Task: estimate the r2SCAN, harmonic result for trigonal lithium hexafluoroplumbate (P-31m) (element: Pb).
Answer: 1D u_rms(Pb) at 298 K (r2SCAN) 0.078 Å